Computed values

At the r2SCAN+rVV10 level, Va$_{Zr}$ (q = 0) in Se$_{4}$SnZr in C2/m, monoclinic (36 atoms per supercell, pure elements as reference) (remark: doubtful: it includes the strain energy of another functional's geometry) shows a defect formation enthalpy ΔH$_{f}$ of 8.17 eV.
At the DFT (PBE) level, In$_{Al}$ (q = 0) in AlInN$_{3}$Sc in P3m1, trigonal (24 atoms per supercell, pure elements as reference) (remark: doubtful: it includes the strain energy of another functional's geometry) shows a defect formation enthalpy ΔH$_{f}$ of 3.96 eV.